Computed values

Crystal  Space group  Theory  r2SCAN superconducting critical temperature from the anisotropic Eliashberg equations [K]  observed
B$_{2}$Li$_{2}$Mg  R$\bar{3}$m  anisotropic Eliashberg theory in r2SCAN  36.8  -
AlB$_{6}$Mg$_{2}$  P6/mmm  anisotropic Eliashberg theory in r2SCAN  32.9  -
Be$_{2}$CuPt  Fm$\bar{3}$m  anisotropic Eliashberg theory in r2SCAN  1.4  -
BH  Fmmm  anisotropic Eliashberg theory in r2SCAN  0.0  -
H$_{6}$TcY$_{2}$Zr$_{2}$  I4/mmm  anisotropic Eliashberg theory in r2SCAN  0.0  -
GeScZn$_{2}$  P4/mmm  anisotropic Eliashberg theory in r2SCAN  0.0  -
CaPdSi$_{3}$  I4mm  anisotropic Eliashberg theory in r2SCAN  3.8  -
D022-Ga$_{3}$Ti  I4/mmm  anisotropic Eliashberg theory in r2SCAN  0.0  -
BaPtSi$_{3}$  I4mm  anisotropic Eliashberg theory in r2SCAN  2.4  superconducting temperature 2.25 K (BaNiSn3 type)
Ge$_{3}$Nb$_{12}$Sb  Fm$\bar{3}$  anisotropic Eliashberg theory in r2SCAN  24.7  -
HLiPd  P4/mmm  anisotropic Eliashberg theory in r2SCAN  0.0  -
Al$_{2}$SrZn$_{2}$  I4/mmm  anisotropic Eliashberg theory in r2SCAN  0.0  -
CrB-type SrSi  Cmcm  anisotropic Eliashberg theory in r2SCAN  0.0  -
SrAcTl2  Amm2  anisotropic Eliashberg theory in r2SCAN  0.7  -
CdP$_{8}$Sn$_{3}$  R$\bar{3}$  anisotropic Eliashberg theory in r2SCAN  0.0  -
AlLiSc$_{2}$  Fm$\bar{3}$m  anisotropic Eliashberg theory in r2SCAN  0.0  -
GeHSr  Cmcm  anisotropic Eliashberg theory in r2SCAN  1.7  -
AcIn$_{2}$La$_{5}$  I4/mmm  anisotropic Eliashberg theory in r2SCAN  13.8  -
Th$_{2}$Tl  I4/mcm  anisotropic Eliashberg theory in r2SCAN  0.4  -
cubic PZr  -  anisotropic Eliashberg theory in r2SCAN  6.6  -
Al$_{2}$DyLa$_{5}$  P2$_{1}$/m  anisotropic Eliashberg theory in r2SCAN  4.4  -
PtTiZn$_{2}$  F$\bar{4}$3m  anisotropic Eliashberg theory in r2SCAN  0.5  -
La3SnC  Pm-3m  anisotropic Eliashberg theory in r2SCAN  5.9  -
Hg$_{4}$Ir  Im$\bar{3}$m  anisotropic Eliashberg theory in r2SCAN  0.7  -
Sc6TlPbC2  Fm-3m  anisotropic Eliashberg theory in r2SCAN  0.0  -
Al$_{8}$Cu$_{3}$Pb$_{2}$Tl$_{2}$  I4/mmm  anisotropic Eliashberg theory in r2SCAN  2.0  -
Cu$_{2}$PSiTi$_{2}$  Pmc2$_{1}$  anisotropic Eliashberg theory in r2SCAN  0.0  -
BiLi$_{2}$Pd  F$\bar{4}$3m  anisotropic Eliashberg theory in r2SCAN  1.0  -
Al$_{3}$B$_{4}$Be$_{5}$  I$\bar{4}$2m  anisotropic Eliashberg theory in r2SCAN  0.0  -
Nb$_{7}$Se$_{2}$  I4/mmm  anisotropic Eliashberg theory in r2SCAN  5.4  -
BiCaLa  I4/mmm  anisotropic Eliashberg theory in r2SCAN  0.0  -
AlBe$_{2}$Pd$_{2}$Sc  Cmmm  anisotropic Eliashberg theory in r2SCAN  6.1  -